DD-r2SCAN run on α-quartz SiO₂ (P3₂21), F substitutional on O neighboring a vacancy on the O sublattice, total spin moment of 0 μB in the +3 charge state and 1 μB in the +2 charge state, with a metastable structure in the +2 charge state (remark: one charge is never the lowest (negative U); the pair isn't bound at some charges; an unsure charge correction; such values missed their lab check) finished: E_rel (q = +3, from the q = +2 geometry) = 2.38 eV
HSE06 run on 4H-SiC (P6₃mc), vacancy on the Si sublattice neighboring an O interstitial, Si(h) site, total magnetization 0 μ_B (q = 0) and 1 μ_B (q = -1) (remark: the same atoms are lower as another defect; the spin is unsure; may be a broken-symmetry spin state; such values missed their lab check) finished: E_rel (q = 0, from the q = -1 geometry) = 0.57 eV, Huang–Rhys factor S for relaxation in charge state 0 from the geometry of charge state -1 = 12, effective phonon energy ħΩ in charge state 0, along the 0/-1 configuration coordinate = 43 meV, E_rel (q = -1, from the q = 0 geometry) = 0.38 eV, Huang–Rhys factor S for relaxation in charge state -1 from the geometry of charge state 0 = 8.3, effective phonon energy ħΩ in charge state -1, along the 0/-1 configuration coordinate = 38 meV
r2SCAN run on monoclinic HfO2 (P21/c), W on Hf's site next to interstitial H, net spin 2 μB at charge -1 and 1 μB at charge -2, in a metastable form at charge -1 (remark: from an extrapolated curve; such values missed their lab check) finished: E_rel (q = -2, from the q = -1 geometry) = 1.09 eV, Huang–Rhys factor S for relaxation in charge state -2 from the geometry of charge state -1 = 41
r2SCAN run on c-Si, substitutional Au neighboring substitutional B, total magnetic moment 1 μB for q = +1 and 2 μB for q = 0 (remark: the spin is unsure; such values missed their lab check) finished: E_rel (q = +1, from the q = 0 geometry) = 0.03 eV, Huang–Rhys factor S for relaxation in charge state +1 from the geometry of charge state 0 = 1.7, effective phonon energy ħΩ in charge state +1, along the +1/0 configuration coordinate = 20 meV, E_rel (q = 0, from the q = +1 geometry) = 0.03 eV, Huang–Rhys factor S for relaxation in charge state 0 from the geometry of charge state +1 = 1.6, effective phonon energy ħΩ in charge state 0, along the +1/0 configuration coordinate = 20 meV
r2SCAN run on corundum (Al₂O₃), Ta interstitial, total spin moment of 1 μB in the 0 charge state and 2 μB in the -1 charge state, with a metastable structure in the 0 charge state (remark: one charge is never the lowest (negative U); the spin is unsure; such values missed their lab check) finished: E_rel (q = 0, from the q = -1 geometry) = 2.22 eV